First-principles data

Formula & Space group & Theory & Volume [Å³/atom] \\
\hline
Mg$_{3}$HgAl$_{4}$Se$_{10}$ & C2 & r²SCAN & 26 \\